- InGaSe2 (space group P4/mmm): optPBE-vdW density of states within about 0.2 eV of the Fermi energy 0.440 states/eV per atom, Fermi velocity averaged over the Fermi surface 7.436 10⁵ m/s, GH 17.01 GPa, aggregate Young's modulus Y (VRH) 45.77 GPa, elastic stiffness constant C11 68.54 GPa, elastic stiffness constant C12 33.01 GPa